Compound & Symmetry & System & Method & Remark & Result & measured \\
\hline
Ti$_2$SiCN$_2$ & P3m1 & - & PBEsol & - & density 5.011 g/cm³; mean distance to the nearest neighbour 2.023 Å; lattice constant a 2.924 Å; lattice constant c 7.334 Å; mean distance from the Si site to its 3 nearest neighbours 1.949 Å & - \\
Lu2PN & P4/mmm & - & PBE & - & density of states within about 0.2 eV of the Fermi level 0.073 states/eV per atom; shear modulus (Hill average) 89.81 GPa; Young's modulus (Hill average) 212.1 GPa; elastic constant C11 224.9 GPa; elastic constant C12 64.23 GPa; elastic constant C13 41.21 GPa & - \\
H-phase Ti$_2$CS & - & under an applied pressure of 8 GPa & LDA & - & density of states within about 0.2 eV of the Fermi level 0.231 states/eV per atom & - \\
Bi$_2$Sb$_2$Se$_3$STe$_2$ & Pm & - & PBE+D3(BJ) & - & shortest distance from Se to its first shell of neighbours 2.816 Å; longest distance from Se to its first shell of neighbours 2.885 Å & - \\
In$_3$PSb$_2$ & I$\bar{4}$m2 & biaxially strained by +1% in the (001) plane & PET-MAD-S 1.6 (machine-learned potential) & - & volume 31.9 Å³/atom & - \\
hafnium zirconium molybdenum oxide HfZrMo$_2$O$_8$ & P2/m & - & CHGNet 0.3.0+D3(BJ) (machine-learned potential) & - & lowest optical phonon at the zone centre (negative if imaginary) -163.3 cm⁻¹ & - \\
Al2Ga2N3As & P3m1 & - & rev-vdW-DF2 & - & volume 14.2 Å³/atom & - \\
alpha-Mg3Bi2 & P-3m1 & - & PBE & - & volume 28.7 Å³/atom & - \\
Nb$_2$CN & R$\bar{3}$m & biaxially strained by -0.75% in the (10$\bar{1}$0) plane & PET-OMat-S (machine-learned potential) & - & volume 11.2 Å³/atom & - \\
GeBiInTe$_4$ & I$\bar{4}$m2 & - & MACE-MPA-0 (machine-learned potential) & - & volume 33.0 Å³/atom & - \\
In2GaAlP4 & Cm & on the lattice of In2GaAlAs4 & PBE & - & hole mass (harmonic mean over directions) 0.095 m_e & - \\
zeta-Nb$_2$O$_5$ & - & - & PBEsol & - & theoretical band gap 2.60 eV & Nb2O5 (phase not stated): band gap = 3.4 eV (n-type) \\
wurtzite AlN & P6$_3$mc & - & GW (G₀W₀@PBE) & - & theoretical band gap 5.63 eV & band gap = 6.0 eV (wurtzite, 300 K) \\
vanadium gallium aluminum boride V$_4$GaAlB$_4$ & Cmmm & lattice parameters set to Mn$_4$GaAlB$_4$ values & PBEsol & - & density of states within about 0.2 eV of the Fermi level 0.839 states/eV per atom & - \\
SiGe & P-3m1 & - & PBE & - & volume 22.1 Å³/atom & - \\
rock-salt LaP & - & - & PET-OMat-S (machine-learned potential) & - & bulk modulus 69 GPa & bulk modulus = 67 GPa \\
Ca-La-Hf-Zn compound CaLa$_2$HfZn$_4$ & R$\bar{3}$m & uniaxial strain ∥ [0001]: +1% & PBEsol & - & volume 22.7 Å³/atom & - \\
FeKSSe & Cc & +3.6% (001) biaxial strain, out-of-plane dimension fixed & PBEsol & not the ground state & net magnetic moment 0.68 μB/atom & - \\
Ti-Ta-Nb-Ru compound TiTaNbRu$_3$ & Pmm2 & biaxially strained by -2.25% in the (001) plane & PBEsol & doubtful & energy relative to the unstrained cell 16.00 meV/atom & - \\
tetragonal Ni$_2$BaAs$_2$ & - & uniaxial strain ∥ [001]: +2% & PBE & - & volume 20.6 Å³/atom & - \\
ordered Hg$_{0.5}$Mg$_{0.5}$S & P3m1 & +2% strain along [0001], no Poisson relaxation & BLYP & - & theoretical band gap 0.74 eV & - \\
hafnium tantalum niobium carbide Hf$_2$TaNbC$_4$ & C2/m & biaxially strained by -1.5% in the (001) plane & PBE & - & lattice constant a 10.55 Å; lattice constant b 3.169 Å; lattice constant c 5.619 Å; density 12.19 g/cm³; mean distance to the nearest neighbour 2.238 Å; shortest distance from Ta to its first shell of neighbours 2.222 Å & - \\
Ni-Au compound Ni$_7$Au & P4/mmm & biaxially strained by -1.5% in the (001) plane & PBE & - & lattice constant a 5.081 Å; lattice constant c 3.621 Å; density 10.80 g/cm³; mean distance to the nearest neighbour 2.478 Å; shortest distance from Ni to its first shell of neighbours 2.427 Å; longest distance from Ni to its first shell of neighbours 2.654 Å & - \\
ordered WS$_{0.5}$Se$_{1.5}$ & P2/m & biaxially strained by +1% in the (001) plane & optB88-vdW & - & volume 21.1 Å³/atom & - \\